DFT results

Task: estimate the LAK on r²SCAN geometries result for an O atom (bonded to 4 In; to 3 In without the defect; 2.61 Å from the defect) at interstitial H (charge -1; as H on metal; nearest metals Ga at 1.8 Å, In at 1.9 Å, Zn at 3.0 Å, In at 3.4 Å and In at 3.4 Å) in non-crystalline In–Ga–Zn oxide with [In]:[Ga]:[Zn] = 3:1:1 (remark: such values missed their lab check; a learned potential made the glass; usually not the lowest form at this charge; the sign means little, as η is near 1).
Answer: ¹⁷O quadrupolar coupling constant C_Q -2.78 MHz

Task: estimate the HSE06 on r²SCAN geometries result for an O atom (bonded to 1 Ga and 3 Zn; 3.58 Å from the defect) at an O vacancy (charge +2; the missing O was bonded to 1 Ga and 2 Zn; nearest metals Zn at 2.0 Å, Ga at 2.0 Å, Zn at 2.2 Å, Ga at 3.2 Å and Zn at 3.2 Å) in amorphous GaZnO_x (Ga/Zn = 1/2) (remark: such values missed their lab check; a learned potential made the glass; includes a lasting rearrangement of the glass).
Answer: ¹⁷O quadrupolar coupling constant C_Q 3.20 MHz

Q: What does r2SCAN give for an O atom (bonded to 3 In and 1 Zn; 3.04 Å from the defect) at an O vacancy holding two H (charge +2; as one H on metal and a hydroxyl; the missing O was bonded to 2 In and 1 Zn; nearest metals Zn at 1.9 Å, In at 2.3 Å, In at 2.5 Å, Zn at 2.7 Å and In at 3.4 Å) in amorphous InZnO_x (In/Zn = 5/1) (remark: such values missed their lab check; a learned potential made the glass)?
A: The ¹⁷O quadrupolar coupling constant C_Q is 2.85 MHz and the EFG asymmetry parameter η is 0.43.

Task: estimate the LAK on r²SCAN geometries result for an O atom (bonded to 1 In and 2 Zn; 3.75 Å from the defect) at interstitial H (charge +1; as a hydroxyl; nearest metals In at 2.5 Å, In at 2.5 Å, In at 2.6 Å, In at 2.7 Å and In at 3.5 Å) in amorphous InZnO_x (In/Zn = 1/2) (remark: such values missed their lab check; a learned potential made the glass; includes a lasting rearrangement of the glass).
Answer: ¹⁷O quadrupolar coupling constant C_Q 3.67 MHz

Q: What does r²SCAN with semicore states give for an O atom (bonded to 2 Ga and 1 Zn at 1.80 to 1.98 Å) in non-crystalline In–Ga–Zn oxide with [In]:[Ga]:[Zn] = 1:4:1 (defect-free, quenched sample 4) (remark: such values missed their lab check; a learned potential made the glass)?
A: The ¹⁷O quadrupolar coupling constant C_Q is 2.31 MHz.

Task: estimate the LAK on r²SCAN geometries result for an O atom (bonded to 3 In; 3.25 Å from the defect) at interstitial H (charge -1; as H on metal; nearest metals Zn at 1.6 Å, Zn at 1.6 Å, In at 2.9 Å, In at 2.9 Å and In at 3.2 Å) in amorphous InZnO_x (In/Zn = 1/1) (remark: such values missed their lab check; a learned potential made the glass; usually not the lowest form at this charge; includes a lasting rearrangement of the glass).
Answer: ¹⁷O quadrupolar coupling constant C_Q 5.06 MHz

Task: estimate the HSE06 on r²SCAN geometries result for an O atom (bonded to 1 In and 2 Ga; 2.40 Å from the defect) at an O vacancy holding one H (charge -1; as H on metal; the missing O was bonded to 1 In and 3 Ga; nearest metals Ga at 1.7 Å, Ga at 1.9 Å, Ga at 2.2 Å, In at 2.5 Å and Ga at 3.4 Å) in amorphous InGaO_x (In/Ga = 1/2) (remark: such values missed their lab check; a learned potential made the glass; it may ionize in a larger cell; metals trap two of the electrons, and in HSE06 such forms are almost never as stable as charge +1).
Answer: ¹⁷O quadrupolar coupling constant C_Q 5.47 MHz

Task: estimate the LAK on r²SCAN geometries result for an O atom (bonded to 1 In and 2 Ga at 1.80 to 2.16 Å) in amorphous InGaO_x (In/Ga = 1/5) (defect-free, quenched sample 5) (remark: such values missed their lab check; a learned potential made the glass).
Answer: ¹⁷O quadrupolar coupling constant C_Q 4.65 MHz

Q: What does LAK on r²SCAN geometries give for an O atom (bonded to 2 Ga and 2 Zn; 3.88 Å from the defect) at an O vacancy holding two H (charge +2; as one H on metal and a hydroxyl; the missing O was bonded to 1 Ga and 3 Zn; nearest metals Ga at 1.8 Å, Zn at 1.9 Å, Zn at 2.5 Å, Ga at 3.2 Å and Zn at 3.2 Å) in amorphous GaZnO_x (Ga/Zn = 1/5) (remark: such values missed their lab check; a learned potential made the glass)?
A: The ¹⁷O quadrupolar coupling constant C_Q is 1.97 MHz.

Q: What does HSE06 on r²SCAN geometries give for an O atom (bonded to 1 Ga and 2 Zn; 2.37 Å from the defect) at an O vacancy (charge +2; the missing O was bonded to 2 Ga and 2 Zn; nearest metals Ga at 1.8 Å, Ga at 2.0 Å, Zn at 2.1 Å, Zn at 2.6 Å and Zn at 3.4 Å) in amorphous Ga-Zn oxide (Ga:Zn = 1:1) (remark: such values missed their lab check; a learned potential made the glass)?
A: The ¹⁷O quadrupolar coupling constant C_Q is 5.16 MHz.

Task: estimate the r²SCAN with semicore states result for an O atom (bonded to 3 In and 1 Zn at 2.01 to 2.28 Å) in non-crystalline In–Ga–Zn oxide with [In]:[Ga]:[Zn] = 2:1:2 (defect-free, quenched sample 6) (remark: such values missed their lab check; a learned potential made the glass).
Answer: ¹⁷O quadrupolar coupling constant C_Q 2.53 MHz

Task: estimate the r2SCAN result for an O atom (neighbours Zn at 1.87 Å (which has 3 O), Zn at 1.98 Å (4 O), Zn at 2.04 Å (4 O), Zn at 2.07 Å (5 O); 2.93 Å from the defect) at an O vacancy (charge +2; the missing O was bonded to 2 Ga and 1 Zn; nearest metals Ga at 1.4 Å, Zn at 2.2 Å, Ga at 2.5 Å, Zn at 2.7 Å and Zn at 2.8 Å) in non-crystalline In–Ga–Zn oxide with [In]:[Ga]:[Zn] = 2:1:3 (remark: such values missed their lab check; a learned potential made the glass; includes a lasting rearrangement of the glass).
Answer: ¹⁷O quadrupolar coupling constant C_Q 1.22 MHz and EFG asymmetry parameter η 0.48

Q: What does r²SCAN with semicore states give for an O atom (bonded to 4 In at 2.12 to 2.24 Å) in amorphous In-Ga oxide (In:Ga = 3:1) (defect-free, quenched sample 6) (remark: such values missed their lab check; a learned potential made the glass; the sign means little, as η is near 1)?
A: The ¹⁷O quadrupolar coupling constant C_Q is -1.40 MHz.

Q: What does LAK on r²SCAN geometries give for an O atom (bonded to 2 In and 2 Zn; to 1 In and 2 Zn without the defect; 3.99 Å from the defect) at an O vacancy holding two H (charge 0; as two H on metals; the missing O was bonded to 1 In and 3 Zn; nearest metals In at 2.0 Å, Zn at 2.1 Å, Zn at 2.1 Å, Zn at 2.3 Å and In at 3.3 Å) in amorphous In-Zn oxide (In:Zn = 1:3) (remark: such values missed their lab check; a learned potential made the glass)?
A: The ¹⁷O quadrupolar coupling constant C_Q is -1.57 MHz.

Q: What does LAK on r²SCAN geometries give for an O atom (bonded to 3 Ga; 3.60 Å from the defect) at interstitial H (charge +1; as a hydroxyl; nearest metals Ga at 2.4 Å, Ga at 2.5 Å, Ga at 2.5 Å, Ga at 2.6 Å and Ga at 3.0 Å) in a-Ga2O3 (remark: such values missed their lab check; a learned potential made the glass)?
A: The ¹⁷O quadrupolar coupling constant C_Q is 5.85 MHz.

Q: What does r2SCAN give for an O atom (bonded to 3 In; 3.29 Å from the defect) at an O vacancy (charge 0; the missing O was bonded to 3 In; nearest metals In at 1.6 Å, In at 1.9 Å, In at 2.3 Å, In at 3.3 Å and In at 3.5 Å) in amorphous In-Ga oxide (In:Ga = 2:1) (remark: such values missed their lab check; a learned potential made the glass; the sign means little, as η is near 1)?
A: The ¹⁷O quadrupolar coupling constant C_Q is -3.48 MHz and the EFG asymmetry parameter η is 0.97.

Task: estimate the r2SCAN result for an O atom (bonded to 4 Zn; 2.85 Å from the defect) at two interstitial H from a split H2 (charge 0; as one H on metal and a hydroxyl; the metals nearest to either H are Zn at 1.7 Å, Zn at 1.8 Å, In at 2.7 Å, Zn at 2.7 Å and Zn at 2.7 Å) in non-crystalline In–Ga–Zn oxide with [In]:[Ga]:[Zn] = 5:1:6 (remark: such values missed their lab check; a learned potential made the glass).
Answer: ¹⁷O quadrupolar coupling constant C_Q 1.92 MHz and EFG asymmetry parameter η 0.89

Task: estimate the HSE06 on r²SCAN geometries result for an O atom (bonded to 2 In and 1 Ga; 3.29 Å from the defect) at an O vacancy (charge +2; the missing O was bonded to 1 In, 2 Ga and 1 Zn; nearest metals In at 2.0 Å, Ga at 2.3 Å, Zn at 2.4 Å, Ga at 2.4 Å and In at 2.7 Å) in non-crystalline In–Ga–Zn oxide with [In]:[Ga]:[Zn] = 1:3:2 (remark: such values missed their lab check; a learned potential made the glass; includes a lasting rearrangement of the glass).
Answer: ¹⁷O quadrupolar coupling constant C_Q 4.29 MHz

Q: What does LAK on r²SCAN geometries give for an O atom (bonded to 2 Ga and 1 Zn; 2.86 Å from the defect) at an O vacancy holding one H (charge +1; as H on metal; the missing O was bonded to 1 Ga and 3 Zn; nearest metals Ga at 1.7 Å, Zn at 2.0 Å, Zn at 2.1 Å, Zn at 2.6 Å and Zn at 3.4 Å) in non-crystalline In–Ga–Zn oxide with [In]:[Ga]:[Zn] = 1:3:6 (remark: such values missed their lab check; a learned potential made the glass)?
A: The ¹⁷O quadrupolar coupling constant C_Q is 3.95 MHz.

Q: What does LAK on r²SCAN geometries give for an O atom (bonded to 2 In and 1 Ga; 3.14 Å from the defect) at an O vacancy (charge +2; the missing O was bonded to 1 In and 2 Ga; nearest metals Ga at 2.0 Å, In at 2.0 Å, Ga at 3.0 Å, Ga at 3.1 Å and Ga at 3.5 Å) in non-crystalline In–Ga–Zn oxide with [In]:[Ga]:[Zn] = 2:3:1 (remark: such values missed their lab check; a learned potential made the glass)?
A: The ¹⁷O quadrupolar coupling constant C_Q is 4.26 MHz.

Q: What does LAK on r²SCAN geometries give for an O atom (bonded to 1 Ga and 2 Zn; 3.39 Å from the defect) at an O vacancy (charge +2; the missing O was bonded to 2 Ga and 1 Zn; nearest metals Ga at 1.9 Å, Ga at 2.0 Å, Zn at 2.0 Å, Zn at 3.2 Å and Ga at 3.3 Å) in amorphous Ga-Zn oxide (Ga:Zn = 2:1) (remark: such values missed their lab check; a learned potential made the glass; includes a lasting rearrangement of the glass)?
A: The ¹⁷O quadrupolar coupling constant C_Q is 4.81 MHz.

Q: What does HSE06 on r²SCAN geometries give for an O atom (bonded to 4 In; 2.92 Å from the defect) at an O vacancy with one H 2.5 Å away (charge -1; as H on metal; the missing O was bonded to 4 In; the metals nearest to the vacant site are In at 1.9 Å, In at 2.0 Å, In at 2.0 Å, In at 2.4 Å and In at 3.7 Å) in non-crystalline In–Ga–Zn oxide with [In]:[Ga]:[Zn] = 4:1:1 (remark: such values missed their lab check; a learned potential made the glass; the structure isn't a minimum in HSE06; it may ionize in a larger cell; metals trap two of the electrons, and in HSE06 such forms are almost never as stable as charge +1; includes a lasting rearrangement of the glass)?
A: The ¹⁷O quadrupolar coupling constant C_Q is 2.53 MHz.

Task: estimate the LAK on r²SCAN geometries result for an O atom (bonded to 3 Ga; 2.95 Å from the defect) at an O vacancy (charge 0; the missing O was bonded to 2 Ga and 1 Zn; nearest metals Ga at 1.2 Å, Ga at 1.6 Å, Zn at 2.5 Å, Ga at 3.1 Å and Ga at 3.3 Å) in amorphous Ga-Zn oxide (Ga:Zn = 5:1) (remark: such values missed their lab check; a learned potential made the glass).
Answer: ¹⁷O quadrupolar coupling constant C_Q 4.94 MHz

Q: What does r2SCAN give for an O atom (bonded to 3 In; to 4 In without the defect; 3.56 Å from the defect) at interstitial H (charge -1; as a hydroxyl; nearest metals In at 2.5 Å, In at 2.6 Å, In at 2.8 Å, In at 2.9 Å and In at 3.3 Å) in a-In2O3 (remark: such values missed their lab check; a learned potential made the glass; it may ionize in a larger cell; metals trap two of the electrons, and in HSE06 such forms are almost never as stable as charge +1)?
A: The ¹⁷O quadrupolar coupling constant C_Q is 3.58 MHz and the EFG asymmetry parameter η is 0.22.